Computed values

- B2 VRu (Pm-3m), zirconium substituting for vanadium, 1 in 16: DFT (PBEsol) substitution energy -0.18 eV